Relaxed structures from a DFT study of interstitial Nb inside the layer in free-standing monolayer 2H-WS2

They can include metastable forms and reference structures, such as a clean host or a free molecule. Learned potentials proposed many of the starting structures, and made any amorphous part.

A slab (NbS72W36, net moment 1 μB), relaxed in HSE06:
109
Lattice="18.9535 0 0 -9.4768 16.4142 0 0 0 19" pbc="T T F"
S 15.279 2.118 6.792
Nb 16.43 1.458 8.499
S -0.053 1.822 9.011
S 3.147 1.835 9.014
S 6.323 1.826 9.005
S 9.501 1.82 9.009
S 12.701 1.807 9.027
S 11.08 4.546 9.004
S 14.262 4.512 9.027
S 1.57 4.576 9.025
S 4.738 4.564 9.008
S 7.908 4.556 9.002
S -3.155 7.286 9.029
S -0.005 7.291 9.031
S 3.157 7.298 9.018
S 6.32 7.294 9.007
S 9.485 7.289 9.002
S 12.651 7.277 9.009
S -4.738 10.029 9.012
S -1.581 10.03 9.021
S 1.577 10.033 9.022
S 4.735 10.031 9.018
S 7.894 10.029 9.007
S 11.058 10.026 9.005
S -6.327 12.771 9.009
S -3.163 12.769 9.013
S 0 12.769 9.021
S 3.16 12.773 9.031
S 6.298 12.767 9.025
S 9.461 12.772 9.014
S -7.918 15.515 9.023
S -4.747 15.508 9.009
S -1.578 15.503 9.012
S 1.589 15.504 9.029
S 7.872 15.55 9.01
S -1.595 4.543 9.06
S 4.744 15.523 9.061
W 3.149 0.008 10.567
W 6.315 0.004 10.564
W 9.478 0.001 10.572
W 12.64 -0.001 10.599
W 18.941 0.007 10.604
W 4.741 2.739 10.562
W 7.91 2.734 10.561
W 11.085 2.73 10.568
W 14.308 2.682 10.57
W 1.569 2.753 10.579
W -3.156 5.468 10.599
W 0.001 5.477 10.602
W 3.162 5.474 10.574
W 6.326 5.469 10.562
W 9.49 5.464 10.559
W 12.655 5.45 10.568
W -4.739 8.206 10.572
W -1.581 8.211 10.586
W 1.58 8.21 10.58
W 4.743 8.205 10.572
W 7.903 8.202 10.562
W 11.064 8.198 10.561
W -3.164 10.946 10.573
W -0.004 10.945 10.58
W 3.157 10.942 10.58
W 6.318 10.939 10.574
W 9.475 10.939 10.562
W 12.631 10.943 10.564
W -4.746 13.683 10.566
W -1.585 13.682 10.573
W 1.575 13.678 10.586
W 4.734 13.675 10.603
W 7.877 13.68 10.579
W 11.044 13.683 10.567
W -1.574 2.771 10.687
W 6.291 16.392 10.687
S 3.159 1.837 12.123
S 6.324 1.828 12.119
S 9.492 1.829 12.123
S 12.678 1.841 12.13
S 14.221 4.514 12.13
S 1.593 4.559 12.144
S 4.749 4.559 12.124
S 7.91 4.557 12.117
S 11.07 4.552 12.12
S -3.168 7.306 12.143
S 0.004 7.31 12.146
S 3.166 7.296 12.133
S 6.328 7.29 12.123
S 9.485 7.286 12.117
S 12.639 7.28 12.123
S -4.747 10.034 12.127
S -1.587 10.039 12.138
S 1.577 10.032 12.138
S 4.741 10.025 12.133
S 7.904 10.022 12.124
S 11.056 10.024 12.119
S -6.327 12.768 12.122
S -3.169 12.773 12.128
S -0.011 12.769 12.137
S 3.148 12.756 12.147
S 6.325 12.755 12.144
S 9.465 12.76 12.123
S -7.895 15.501 12.133
S -4.744 15.51 12.122
S -1.586 15.508 12.127
S 1.565 15.505 12.143
S 0.031 1.815 12.177
S 15.809 1.816 12.208
S -1.586 4.62 12.2
S 4.682 15.478 12.2
S 7.92 15.48 12.177

A slab (NbS72W36, charge +1, net moment 2 μB), relaxed in HSE06:
109
Lattice="18.9535 0 0 -9.4768 16.4142 0 0 0 19" pbc="T T F"
S 0.005 2.144 7.699
S -7.619 15.345 7.695
S 7.623 15.341 7.699
S 3.162 1.825 7.926
S 6.323 1.833 7.876
S 9.479 1.83 7.868
S 12.635 1.832 7.875
S 15.796 1.825 7.923
S -1.598 4.591 7.896
S 1.603 4.593 7.897
S 4.749 4.559 7.876
S 7.902 4.562 7.869
S 11.056 4.562 7.868
S 14.209 4.559 7.875
S -3.161 7.305 7.865
S 0.002 7.304 7.866
S 3.165 7.305 7.866
S 6.324 7.293 7.868
S 9.479 7.293 7.869
S 12.633 7.294 7.868
S -4.731 10.024 7.865
S -1.576 10.033 7.861
S 1.579 10.032 7.861
S 4.734 10.023 7.866
S 7.904 10.025 7.876
S 11.053 10.025 7.875
S -6.301 12.735 7.897
S 6.302 12.732 7.896
S -3.151 12.764 7.866
S 0.001 12.766 7.861
S 3.153 12.763 7.866
S 9.478 12.766 7.925
S -4.7 15.506 7.897
S -1.569 15.502 7.866
S 1.571 15.502 7.865
S 4.703 15.505 7.896
W 0.001 0 8.424
W 6.35 0.007 9.435
W 9.478 0.003 9.426
W 12.607 0.006 9.434
W 4.754 2.744 9.448
W 7.904 2.741 9.431
W 11.053 2.741 9.43
W 14.204 2.744 9.446
W 0.002 5.503 9.442
W 3.181 5.497 9.435
W 6.327 5.474 9.431
W 9.479 5.472 9.428
W 12.631 5.474 9.43
W 15.777 5.496 9.434
W -4.738 8.207 9.426
W -1.578 8.216 9.425
W 1.581 8.216 9.425
W 4.742 8.207 9.426
W 7.901 8.201 9.431
W 11.056 8.201 9.43
W -3.151 10.94 9.425
W 0.001 10.944 9.421
W 3.153 10.939 9.425
W 6.308 10.914 9.435
W 9.479 10.928 9.447
W 12.648 10.915 9.435
W -4.711 13.664 9.443
W -1.571 13.675 9.425
W 1.574 13.675 9.425
W 4.714 13.664 9.442
W -1.582 2.781 9.472
W 1.588 2.784 9.474
W 7.86 13.649 9.473
W -7.859 13.655 9.474
W -6.276 16.395 9.474
W 6.277 16.397 9.472
Nb 0.004 -0.001 10.816
S 3.181 1.836 11.006
S 6.338 1.831 10.999
S 9.479 1.826 10.988
S 12.62 1.831 10.998
S 15.777 1.835 11.004
S -1.61 4.628 11
S 1.615 4.631 11.001
S 4.755 4.573 10.999
S 7.905 4.563 10.99
S 11.053 4.563 10.989
S 14.203 4.572 10.998
S -3.162 7.315 10.989
S 0.001 7.322 10.994
S 3.165 7.316 10.99
S 6.321 7.295 10.989
S 9.479 7.29 10.99
S 12.636 7.295 10.988
S -4.722 10.018 10.989
S -1.573 10.035 10.985
S 1.576 10.035 10.985
S 4.725 10.018 10.99
S 7.896 10.013 10.999
S 11.062 10.013 10.999
S -6.274 12.705 11
S 6.275 12.704 11.001
S 9.478 12.745 11.005
S -3.135 12.755 10.994
S 0.001 12.762 10.984
S 3.138 12.755 10.994
S -4.661 15.498 11.001
S -1.559 15.497 10.99
S 1.562 15.497 10.989
S 4.665 15.497 11
S 0.004 2.257 11.3
S -7.52 15.287 11.305
S 7.525 15.286 11.298

A slab (NbS72W36, net moment 1 μB), relaxed in HSE06:
109
Lattice="18.9535 0 0 -9.4768 16.4142 0 0 0 19" pbc="T T F"
S -0.022 2.179 7.69
S -7.594 15.302 7.689
S 7.664 15.369 7.728
S 6.299 1.825 7.884
S 9.466 1.826 7.875
S 12.625 1.831 7.879
S 15.787 1.839 7.918
S 4.73 4.543 7.884
S -1.611 4.612 7.898
S 1.588 4.609 7.891
S 7.886 4.553 7.878
S 11.043 4.558 7.874
S 14.199 4.562 7.878
S -3.165 7.312 7.864
S -0.001 7.317 7.866
S 3.161 7.307 7.872
S 6.314 7.286 7.875
S 9.468 7.286 7.874
S 12.626 7.29 7.871
S -4.726 10.016 7.864
S -1.571 10.034 7.863
S 1.584 10.038 7.864
S 4.736 10.027 7.871
S 7.898 10.02 7.88
S 11.05 10.017 7.878
S -6.284 12.711 7.896
S 6.313 12.743 7.9
S -3.138 12.754 7.866
S 0.009 12.766 7.864
S 3.16 12.767 7.87
S 9.487 12.757 7.922
S -4.687 15.483 7.89
S -1.566 15.497 7.871
S 1.575 15.502 7.87
S 4.714 15.512 7.901
S 3.116 1.797 7.953
W 0.065 0.033 8.425
W 9.478 -0.001 9.431
W 12.61 0.005 9.437
W 7.887 2.732 9.437
W 11.043 2.738 9.435
W 14.195 2.746 9.446
W -0.003 5.521 9.443
W 3.167 5.495 9.439
W 6.309 5.464 9.437
W 9.466 5.466 9.434
W 12.62 5.472 9.433
W 15.767 5.51 9.434
W -1.581 8.221 9.426
W 1.579 8.224 9.428
W 4.738 8.209 9.431
W 7.892 8.196 9.435
W 11.049 8.195 9.433
W 14.212 8.205 9.427
W -3.146 10.933 9.426
W 0.006 10.946 9.425
W 3.157 10.944 9.429
W 6.31 10.92 9.438
W 9.475 10.923 9.447
W 12.657 10.899 9.434
W -4.695 13.65 9.442
W -1.564 13.669 9.428
W 1.58 13.676 9.429
W 4.721 13.668 9.443
W -3.132 16.409 9.438
W 15.767 0.004 9.47
W 4.725 2.728 9.454
W -1.605 2.801 9.472
W 1.521 2.817 9.474
W -7.844 13.624 9.473
W 7.882 13.658 9.47
W -6.27 16.322 9.474
Nb 0.08 0.04 10.758
S 3.126 1.802 10.986
S 6.314 1.82 11.002
S 9.468 1.822 10.992
S 12.614 1.83 10.999
S 15.769 1.849 11.005
S -1.624 4.649 10.997
S 1.597 4.645 11.008
S 4.733 4.558 11.003
S 7.889 4.555 10.994
S 11.043 4.56 10.993
S 14.195 4.575 10.997
S -3.166 7.322 10.992
S -0.003 7.333 10.997
S 3.16 7.318 10.992
S 6.312 7.289 10.992
S 9.47 7.285 10.993
S 12.63 7.292 10.989
S -4.718 10.01 10.992
S -1.57 10.035 10.987
S 1.58 10.04 10.989
S 4.728 10.023 10.993
S 7.892 10.011 11
S 11.06 10.007 10.997
S -6.258 12.681 10.998
S -3.125 12.744 10.997
S 6.291 12.72 10.998
S 9.487 12.737 11.003
S 0.009 12.762 10.988
S 3.147 12.76 10.996
S -4.651 15.473 11.008
S -1.558 15.491 10.992
S 1.567 15.497 10.993
S 4.683 15.503 10.997
S -0.03 2.292 11.309
S -7.498 15.238 11.311
S 7.583 15.323 11.261

A slab (NbS72W36, charge +2, net moment 3 μB), relaxed in rev-vdW-DF2:
109
Lattice="19.0394 0 0 -9.5197 16.4886 0 0 0 19" pbc="T T F"
S 0 2.18 7.722
S -7.632 15.399 7.721
S 7.635 15.401 7.723
S 3.177 1.834 7.923
S 6.355 1.844 7.876
S 9.52 1.84 7.87
S 12.685 1.844 7.876
S 15.863 1.835 7.923
S -1.615 4.638 7.89
S 1.615 4.638 7.89
S 4.774 4.581 7.876
S 7.938 4.583 7.872
S 11.102 4.583 7.872
S 14.266 4.582 7.876
S -3.18 7.343 7.867
S 0.001 7.347 7.867
S 3.181 7.343 7.867
S 6.354 7.325 7.87
S 9.52 7.323 7.872
S 12.687 7.325 7.87
S -4.75 10.063 7.867
S -1.583 10.078 7.864
S 1.585 10.079 7.864
S 4.752 10.063 7.867
S 7.94 10.064 7.876
S 11.101 10.064 7.876
S -6.31 12.771 7.89
S -3.157 12.816 7.867
S 0.001 12.822 7.864
S 3.159 12.816 7.867
S 6.312 12.772 7.89
S 9.521 12.821 7.923
S -4.696 15.569 7.89
S -1.57 15.572 7.867
S 1.571 15.572 7.867
S 4.697 15.569 7.89
W 0.003 0.001 8.361
W 9.52 0.006 9.448
W 4.766 8.242 9.448
W 14.275 8.242 9.448
W -1.588 8.256 9.447
W 1.589 8.256 9.447
W -3.164 10.986 9.446
W 0.001 10.993 9.444
W 3.165 10.986 9.447
W -1.576 13.737 9.446
W 1.577 13.737 9.447
W 6.387 0.009 9.453
W 12.654 0.009 9.453
W -1.591 2.82 9.484
W 1.591 2.82 9.483
W 4.776 2.757 9.464
W 7.94 2.755 9.452
W 11.1 2.755 9.452
W 14.264 2.758 9.464
W 0.001 5.537 9.459
W 3.201 5.526 9.453
W 6.356 5.499 9.452
W 9.52 5.497 9.452
W 12.684 5.499 9.452
W 15.839 5.527 9.453
W 7.936 8.235 9.452
W 11.105 8.235 9.452
W 6.335 10.954 9.453
W 9.521 10.974 9.464
W 12.706 10.954 9.453
W -7.872 13.701 9.483
W -4.724 13.721 9.459
W 4.726 13.721 9.459
W 7.875 13.701 9.483
W -6.282 16.456 9.483
W 6.283 16.458 9.484
Nb 0.003 0.002 10.761
S 3.188 1.841 11.034
S 6.366 1.841 11.037
S 9.52 1.837 11.031
S 12.675 1.842 11.037
S 15.851 1.842 11.034
S 4.778 4.592 11.037
S 7.94 4.584 11.031
S 11.101 4.584 11.031
S 14.263 4.592 11.037
S -1.624 4.667 11.036
S 1.625 4.667 11.036
S 6.351 7.326 11.03
S 9.52 7.321 11.031
S 12.69 7.327 11.031
S -3.18 7.351 11.03
S 0.001 7.359 11.033
S 3.181 7.351 11.03
S -4.744 10.059 11.03
S -1.581 10.08 11.026
S 1.582 10.08 11.026
S 4.745 10.06 11.03
S 7.932 10.056 11.037
S 11.108 10.056 11.037
S -6.29 12.748 11.036
S 6.292 12.749 11.036
S -3.146 12.809 11.033
S 0.001 12.819 11.026
S 3.148 12.81 11.033
S 9.521 12.807 11.034
S -4.666 15.563 11.036
S -1.563 15.568 11.03
S 1.565 15.568 11.03
S 4.667 15.563 11.036
S 0 2.268 11.278
S -7.556 15.354 11.279
S 7.559 15.357 11.277

A slab (NbS72W36, charge +1, net moment 2 μB), relaxed in rev-vdW-DF2:
109
Lattice="19.0394 0 0 -9.5197 16.4886 0 0 0 19" pbc="T T F"
S 0 2.158 7.681
S -7.652 15.409 7.68
S 7.652 15.41 7.678
S 3.171 1.831 7.916
S 6.349 1.841 7.868
S 9.52 1.837 7.861
S 12.69 1.841 7.867
S 15.869 1.831 7.916
S -1.609 4.616 7.885
S 1.608 4.616 7.886
S 4.769 4.578 7.868
S 7.936 4.582 7.863
S 11.103 4.582 7.863
S 14.271 4.578 7.868
S -3.178 7.338 7.859
S 0 7.338 7.859
S 3.177 7.338 7.858
S 6.351 7.325 7.861
S 9.52 7.325 7.863
S 12.688 7.325 7.861
S -4.753 10.068 7.858
S -1.585 10.078 7.855
S 1.585 10.078 7.855
S 4.753 10.068 7.858
S 7.939 10.069 7.868
S 11.1 10.069 7.868
S -6.326 12.787 7.885
S -3.164 12.819 7.859
S 0 12.822 7.855
S 3.165 12.82 7.858
S 6.327 12.788 7.885
S 9.52 12.827 7.917
S -4.719 15.574 7.885
S -1.576 15.571 7.858
S 1.576 15.571 7.858
S 4.719 15.574 7.885
W 0 0 8.393
W 6.378 0.006 9.443
W 9.52 0.003 9.436
W 12.662 0.007 9.443
W 7.938 2.753 9.441
W 11.101 2.753 9.441
W 3.194 5.52 9.444
W 6.353 5.498 9.441
W 9.52 5.496 9.44
W 12.686 5.498 9.441
W 15.845 5.52 9.444
W 4.762 8.243 9.436
W 7.935 8.238 9.441
W 11.104 8.238 9.441
W 14.277 8.243 9.437
W -1.587 8.253 9.436
W 1.587 8.253 9.436
W -3.166 10.988 9.436
W 0 10.993 9.433
W 3.166 10.988 9.436
W 6.337 10.962 9.443
W 12.703 10.962 9.444
W -1.579 13.737 9.436
W 1.579 13.737 9.436
W -1.586 2.798 9.48
W 1.586 2.797 9.48
W 4.772 2.755 9.455
W 14.267 2.755 9.455
W 0 5.527 9.451
W 9.52 10.978 9.455
W -7.89 13.717 9.48
W -4.734 13.725 9.451
W 4.734 13.725 9.451
W 7.89 13.718 9.48
W -6.306 16.463 9.48
W 6.306 16.463 9.48
Nb 0 0 10.792
S 3.186 1.839 11.027
S 6.362 1.838 11.025
S 9.52 1.834 11.017
S 12.677 1.839 11.025
S 15.853 1.84 11.027
S 4.773 4.59 11.025
S 7.938 4.583 11.018
S 11.101 4.583 11.018
S 14.266 4.591 11.025
S -1.62 4.651 11.027
S 1.62 4.65 11.027
S -3.178 7.347 11.017
S 3.178 7.347 11.017
S 6.348 7.327 11.017
S 9.52 7.322 11.018
S 12.691 7.327 11.017
S 0 7.354 11.022
S -4.746 10.063 11.017
S -1.582 10.079 11.013
S 1.582 10.079 11.013
S 4.746 10.063 11.017
S 7.931 10.059 11.025
S 11.108 10.059 11.025
S -6.302 12.76 11.026
S -3.151 12.812 11.022
S 0 12.82 11.013
S 3.152 12.812 11.022
S 6.303 12.761 11.026
S 9.52 12.809 11.027
S -4.683 15.567 11.026
S -1.568 15.567 11.017
S 1.568 15.568 11.017
S 4.683 15.567 11.026
S 0 2.264 11.32
S -7.559 15.356 11.32
S 7.559 15.356 11.322

A slab (NbS72W36, net moment 1 μB), relaxed in rev-vdW-DF2:
109
Lattice="19.0394 0 0 -9.5197 16.4886 0 0 0 19" pbc="T T F"
S -0.013 2.193 7.668
S -7.627 15.381 7.666
S 7.694 15.435 7.723
S -4.746 10.063 7.85
S 3.13 1.808 7.943
S 6.33 1.835 7.872
S 9.512 1.835 7.863
S 12.687 1.839 7.868
S 15.867 1.844 7.909
S -1.615 4.635 7.885
S 1.6 4.636 7.877
S 4.754 4.565 7.873
S 7.924 4.575 7.866
S 11.096 4.579 7.862
S 14.267 4.581 7.865
S -3.177 7.346 7.851
S 3.177 7.342 7.861
S 6.345 7.32 7.864
S 9.513 7.32 7.861
S 12.685 7.323 7.858
S 0.001 7.351 7.855
S -1.578 10.081 7.85
S 1.591 10.084 7.853
S 4.757 10.072 7.859
S 7.936 10.067 7.867
S 11.101 10.065 7.864
S -6.314 12.773 7.882
S -3.153 12.813 7.853
S 0.009 12.824 7.852
S 3.172 12.824 7.858
S 6.338 12.797 7.887
S 9.53 12.819 7.907
S -4.705 15.557 7.875
S -1.573 15.569 7.859
S 1.582 15.573 7.858
S 4.732 15.579 7.888
W 0.062 0.035 8.403
W 9.522 0 9.436
W 12.667 0.005 9.443
W 7.925 2.745 9.443
W 11.096 2.751 9.44
W -0.001 5.545 9.449
W 3.185 5.522 9.445
W 6.34 5.491 9.443
W 9.513 5.492 9.439
W 12.681 5.497 9.437
W 15.841 5.536 9.439
W 4.761 8.246 9.437
W 7.931 8.234 9.44
W 11.101 8.234 9.437
W 14.278 8.243 9.431
W -1.587 8.26 9.432
W 1.586 8.262 9.435
W -3.16 10.984 9.43
W 0.006 10.996 9.43
W 3.171 10.993 9.435
W 6.338 10.967 9.443
W 12.714 10.951 9.437
W -4.717 13.715 9.446
W -1.572 13.732 9.433
W 1.586 13.738 9.435
W 4.74 13.729 9.449
W -3.145 16.486 9.443
W 4.75 2.742 9.46
W -1.596 2.815 9.477
W 1.529 2.836 9.479
W 14.265 2.757 9.452
W 9.52 10.976 9.45
W -7.881 13.699 9.475
W 7.915 13.716 9.475
W -6.299 16.394 9.478
W 6.316 16.486 9.476
Nb 0.075 0.042 10.756
S 3.138 1.811 11.006
S 6.345 1.83 11.026
S 9.514 1.831 11.016
S 12.676 1.839 11.022
S 15.851 1.854 11.025
S 4.758 4.579 11.027
S 7.929 4.577 11.017
S 11.097 4.581 11.015
S 14.264 4.595 11.019
S -1.629 4.67 11.02
S 1.608 4.67 11.033
S 6.343 7.324 11.016
S 9.516 7.32 11.015
S 12.689 7.327 11.011
S -3.18 7.356 11.014
S -0.002 7.367 11.02
S 3.176 7.352 11.016
S -4.74 10.058 11.013
S -1.578 10.082 11.009
S 1.586 10.086 11.012
S 4.75 10.068 11.017
S 7.931 10.059 11.022
S 11.111 10.056 11.018
S -6.289 12.743 11.017
S -3.141 12.804 11.019
S 0.007 12.82 11.012
S 3.159 12.817 11.02
S 6.316 12.774 11.021
S 9.532 12.8 11.024
S -4.67 15.546 11.031
S -1.565 15.563 11.014
S 1.574 15.568 11.017
S 4.701 15.571 11.021
S -0.023 2.302 11.334
S -7.537 15.317 11.333
S 7.616 15.39 11.274

A slab (NbS72W36, charge -1), relaxed in rev-vdW-DF2:
109
Lattice="19.0394 0 0 -9.5197 16.4886 0 0 0 19" pbc="T T F"
S 0 2.173 7.691
S -7.639 15.402 7.693
S 7.642 15.404 7.692
S 0 7.349 7.849
S -1.583 10.08 7.846
S 1.583 10.08 7.846
S 0 12.821 7.847
S 3.157 12.815 7.85
S 3.155 1.821 7.922
S 6.343 1.836 7.868
S 9.519 1.836 7.859
S 12.696 1.837 7.866
S 15.883 1.823 7.921
S -1.607 4.631 7.878
S 1.607 4.631 7.878
S 4.762 4.575 7.867
S 7.934 4.58 7.861
S 11.106 4.581 7.861
S 14.277 4.576 7.866
S -3.176 7.344 7.851
S 3.176 7.343 7.851
S 6.35 7.326 7.859
S 9.52 7.328 7.861
S 12.689 7.327 7.859
S -4.749 10.068 7.853
S 4.749 10.067 7.851
S 7.939 10.077 7.867
S 11.101 10.077 7.868
S -6.313 12.782 7.881
S -3.157 12.815 7.852
S 6.315 12.783 7.879
S 9.521 12.844 7.922
S -4.707 15.565 7.88
S -1.573 15.568 7.853
S 1.573 15.568 7.851
S 4.708 15.565 7.878
W 0.002 0.002 8.417
W 9.52 -0.001 9.431
W 7.935 2.75 9.437
W 11.105 2.75 9.436
W -3.189 5.531 9.437
W 0 5.545 9.443
W 3.189 5.531 9.437
W 6.349 5.497 9.436
W 9.52 5.496 9.435
W 12.691 5.497 9.436
W -4.758 8.246 9.431
W 4.759 8.246 9.43
W 7.934 8.242 9.437
W 11.106 8.242 9.437
W -1.585 8.259 9.428
W 1.586 8.259 9.428
W -6.325 10.962 9.44
W -3.16 10.987 9.43
W 0 10.993 9.425
W 3.161 10.987 9.428
W 6.326 10.962 9.438
W -4.718 13.717 9.446
W -1.574 13.733 9.43
W 1.575 13.733 9.428
W 4.719 13.717 9.443
W -3.136 16.485 9.439
W 3.137 16.486 9.437
W 4.761 2.749 9.451
W 14.278 2.75 9.45
W -1.568 2.82 9.473
W 1.567 2.82 9.473
W 9.52 10.99 9.452
W -7.863 13.721 9.475
W 7.864 13.722 9.474
W -6.295 16.436 9.475
W 6.296 16.438 9.473
Nb 0.002 0.003 10.724
S 3.168 1.83 11.011
S 6.356 1.834 11.018
S 9.52 1.832 11.009
S 12.684 1.834 11.016
S 15.87 1.831 11.01
S 4.765 4.588 11.017
S 7.935 4.582 11.011
S 11.104 4.581 11.011
S 14.274 4.588 11.016
S -1.616 4.666 11.019
S 1.616 4.666 11.02
S 6.346 7.329 11.009
S 9.52 7.325 11.011
S 12.694 7.328 11.009
S -3.175 7.353 11.011
S 0 7.364 11.015
S 3.175 7.353 11.011
S -4.739 10.062 11.013
S -1.579 10.081 11.007
S 1.58 10.081 11.006
S 4.74 10.063 11.011
S 7.929 10.067 11.018
S 11.11 10.067 11.018
S -6.288 12.757 11.022
S -3.142 12.807 11.017
S 0.001 12.817 11.007
S 3.143 12.807 11.015
S 6.288 12.757 11.02
S 9.519 12.828 11.012
S -4.672 15.556 11.022
S -1.564 15.563 11.012
S 1.565 15.563 11.011
S 4.673 15.556 11.02
S -0.001 2.275 11.308
S -7.552 15.352 11.309
S 7.553 15.353 11.307
